DFT results

Task: estimate the r²SCAN result for the 193Ir Mössbauer spectrum of Ir2Rh4Zr2B (I4/mmm, No. 139).
Answer: quadrupolar splitting for Ir -1.81 mm/s, principal EFG component Vzz at the Ir site -11.7 ×10²¹ V/m² and EFG asymmetry parameter η at the Ir site 0.00

Q: What does r²SCAN give for the 193Ir Mössbauer spectrum of Ir2Ca3As3 (Cmcm, No. 63)?
A: The quadrupolar splitting for Ir is 2.92 mm/s, the principal EFG component Vzz at the Ir site is 18.9 ×10²¹ V/m² and the EFG asymmetry parameter η at the Ir site is 0.10.

Q: What does r²SCAN give for the 193Ir Mössbauer spectrum of Ga7Ir2Sc (I4/mmm, No. 139)?
A: The quadrupolar splitting for Ir is -1.10 mm/s, the principal EFG component Vzz at the Ir site is -7.12 ×10²¹ V/m² and the EFG asymmetry parameter η at the Ir site is 0.00.

Task: estimate the r²SCAN result for the 197Au Mössbauer spectrum of AuPtGe3 (C2/m, No. 12).
Answer: quadrupolar splitting for Au -2.00 mm/s, principal EFG component Vzz at the Au site -17.4 ×10²¹ V/m² and EFG asymmetry parameter η at the Au site 0.72

Task: estimate the r²SCAN result for the 193Ir Mössbauer spectrum of CoIrTe6 (R-3).
Answer: quadrupolar splitting for Ir -0.28 mm/s, principal EFG component Vzz at the Ir site -1.84 ×10²¹ V/m² and EFG asymmetry parameter η at the Ir site 0.00

Q: What does r²SCAN give for the 193Ir Mössbauer spectrum of AgIrSrGe (P4/nmm, No. 129)?
A: The quadrupolar splitting for Ir is 2.56 mm/s, the principal EFG component Vzz at the Ir site is 16.6 ×10²¹ V/m² and the EFG asymmetry parameter η at the Ir site is 0.00.

Q: What does r²SCAN give for the 193Ir Mössbauer spectrum of IrZr6P2 (P-62m, No. 189)?
A: The quadrupolar splitting for Ir is 5.87 mm/s, the principal EFG component Vzz at the Ir site is 38.0 ×10²¹ V/m² and the EFG asymmetry parameter η at the Ir site is 0.00.

Task: estimate the r²SCAN result for the 197Au Mössbauer spectrum of Au2Zr2Mg (P4/mbm, No. 127).
Answer: quadrupolar splitting for Au 1.95 mm/s, principal EFG component Vzz at the Au site 17.6 ×10²¹ V/m² and EFG asymmetry parameter η at the Au site 0.51

Task: estimate the r²SCAN result for the 197Au Mössbauer spectrum of ZnAuLa (P-6m2, No. 187).
Answer: quadrupolar splitting for Au 4.68 mm/s, principal EFG component Vzz at the Au site 44.1 ×10²¹ V/m² and EFG asymmetry parameter η at the Au site 0.00

Q: What does r²SCAN give for the 197Au Mössbauer spectrum of Au4Ag3Pt (I4/mmm, No. 139)?
A: The quadrupolar splitting for Au is -0.64 mm/s, the principal EFG component Vzz at the Au site is -5.90 ×10²¹ V/m² and the EFG asymmetry parameter η at the Au site is 0.33.

Task: estimate the r²SCAN result for the 193Ir Mössbauer spectrum of GaIrCoY2 (Imm2, No. 44).
Answer: quadrupolar splitting for Ir -4.34 mm/s, principal EFG component Vzz at the Ir site -25.0 ×10²¹ V/m² and EFG asymmetry parameter η at the Ir site 0.89

Task: estimate the r²SCAN result for the 193Ir Mössbauer spectrum of SnIrNiLaP (P4/nmm, No. 129).
Answer: quadrupolar splitting for Ir -2.55 mm/s, principal EFG component Vzz at the Ir site -16.5 ×10²¹ V/m² and EFG asymmetry parameter η at the Ir site 0.00

Task: estimate the r²SCAN result for the 197Au Mössbauer spectrum of Au2SbTe (R-3m, No. 166).
Answer: quadrupolar splitting for Au 0.01 mm/s, principal EFG component Vzz at the Au site 0.078 ×10²¹ V/m² and EFG asymmetry parameter η at the Au site 0.00

Task: estimate the r²SCAN result for the 193Ir Mössbauer spectrum of Ir4NdB4 (P42/n, No. 86).
Answer: quadrupolar splitting for Ir -1.98 mm/s, principal EFG component Vzz at the Ir site -11.6 ×10²¹ V/m² and EFG asymmetry parameter η at the Ir site 0.84

Q: What does r²SCAN give for the 197Au Mössbauer spectrum of In2AuPd3Ca2 (P3m1, No. 156)?
A: The quadrupolar splitting for Au is -0.22 mm/s, the principal EFG component Vzz at the Au site is -2.11 ×10²¹ V/m² and the EFG asymmetry parameter η at the Au site is 0.00.

Task: estimate the r²SCAN result for the 193Ir Mössbauer spectrum of Zn8IrNi2 (C2/m, No. 12).
Answer: quadrupolar splitting for Ir -1.63 mm/s, principal EFG component Vzz at the Ir site -10.5 ×10²¹ V/m² and EFG asymmetry parameter η at the Ir site 0.16

Task: estimate the r²SCAN result for the 193Ir Mössbauer spectrum of Zn3IrBa (Imma, No. 74).
Answer: quadrupolar splitting for Ir 1.00 mm/s, principal EFG component Vzz at the Ir site 5.78 ×10²¹ V/m² and EFG asymmetry parameter η at the Ir site 0.86

Q: What does r²SCAN give for the 193Ir Mössbauer spectrum of IrK4O4 (C2/m, No. 12)?
A: The quadrupolar splitting for Ir is 8.50 mm/s, the principal EFG component Vzz at the Ir site is 55.1 ×10²¹ V/m² and the EFG asymmetry parameter η at the Ir site is 0.01.

Task: estimate the r²SCAN result for the 193Ir Mössbauer spectrum of IrNi2Ti (P4/mmm, No. 123).
Answer: quadrupolar splitting for Ir -2.33 mm/s, principal EFG component Vzz at the Ir site -15.1 ×10²¹ V/m² and EFG asymmetry parameter η at the Ir site 0.00

Q: What does r²SCAN give for the 193Ir Mössbauer spectrum of IrNi2Mn (I-4m2, No. 119)?
A: The quadrupolar splitting for Ir is 0.08 mm/s, the principal EFG component Vzz at the Ir site is 0.51 ×10²¹ V/m² and the EFG asymmetry parameter η at the Ir site is 0.00.

Q: What does r²SCAN give for the 193Ir Mössbauer spectrum of Ga4Ir2La3 (C2/m, No. 12)?
A: The quadrupolar splitting for Ir is 1.83 mm/s, the principal EFG component Vzz at the Ir site is 11.6 ×10²¹ V/m² and the EFG asymmetry parameter η at the Ir site is 0.38.

Task: estimate the r²SCAN result for the 193Ir Mössbauer spectrum of LaCoIr2Al4 (R-3m).
Answer: quadrupolar splitting for Ir -0.09 mm/s

Q: What does r²SCAN give for the 193Ir Mössbauer spectrum of Pd3IrSc4 (P4/mmm, No. 123)?
A: The quadrupolar splitting for Ir is -0.18 mm/s, the principal EFG component Vzz at the Ir site is -1.18 ×10²¹ V/m² and the EFG asymmetry parameter η at the Ir site is 0.00.

Q: What does r²SCAN give for the 197Au Mössbauer spectrum of ZnAuPdLa (R3m, No. 160)?
A: The quadrupolar splitting for Au is 2.21 mm/s, the principal EFG component Vzz at the Au site is 20.9 ×10²¹ V/m² and the EFG asymmetry parameter η at the Au site is 0.00.

Q: What does r²SCAN give for the 197Au Mössbauer spectrum of TaRh2Au (P4/mmm)?
A: The quadrupolar splitting for Au is -0.78 mm/s, the principal EFG component Vzz at the Au site is -7.32 ×10²¹ V/m² and the EFG asymmetry parameter η at the Au site is 0.00.

Task: estimate the r²SCAN result for the 197Au Mössbauer spectrum of FePdAu2 (P4/mmm).
Answer: quadrupolar splitting for Au -0.07 mm/s, principal EFG component Vzz at the Au site -0.63 ×10²¹ V/m² and EFG asymmetry parameter η at the Au site 0.00

Q: What does r²SCAN give for the 193Ir Mössbauer spectrum of IrRhCoFe (Pmmm, No. 47)?
A: The quadrupolar splitting for Ir is 1.55 mm/s, the principal EFG component Vzz at the Ir site is 9.91 ×10²¹ V/m² and the EFG asymmetry parameter η at the Ir site is 0.28.

Task: estimate the r²SCAN result for the 197Au Mössbauer spectrum of AuNi2Ti (Pmmn, No. 59).
Answer: quadrupolar splitting for Au 1.98 mm/s, principal EFG component Vzz at the Au site 18.5 ×10²¹ V/m² and EFG asymmetry parameter η at the Au site 0.27

Q: What does r²SCAN give for the 193Ir Mössbauer spectrum of Ir2TiHfCa (I-4m2, No. 119)?
A: The quadrupolar splitting for Ir is -4.49 mm/s, the principal EFG component Vzz at the Ir site is -29.1 ×10²¹ V/m² and the EFG asymmetry parameter η at the Ir site is 0.10.